## HgMoO4 (I41/a, #88)
rVV10 results
bulk modulus: 93 GPa

## Hf3VFe4 (P4/mmm, #123)
r²SCAN results
remark: doubtful
bulk modulus: 124 GPa